Computed values

Crystal; Symmetry; System; Functional; Remark; Result
Rb₂OsO₂F₄; C2/m, no. 12; +2.25% shear strain between [010] and [100]; r²SCAN+D3(BJ)-ATM; -; computed direct band gap 1.655 eV
AgNiIn₂Bi₂; F222, no. 22; -; PET-OMat-S (machine-learned potential); -; volume per atom 23.2 Å^3/atom
In2PbCl6; R3; -; GGA-PBEsol; -; volume per atom 28.4 Å^3/atom
BeCdSn₂Bi₄; I4̄, no. 82; -; GGA-PBEsol; -; volume per atom 33.7 Å^3/atom
ZrRuIrAl; Imm2, no. 44; -; HSE; -; volume per atom 15.3 Å^3/atom
MgHg3SeTe3; Cm; -; mBJ; -; hole effective mass (harmonic mean over directions) 0.164 mₑ
RbSnH2; C2; -; N12-SX; -; computed direct band gap 2.565 eV
Y2SnS4; C2/m; -; GGA-PBEsol; doubtful; CBM effective mass 0.67 mₑ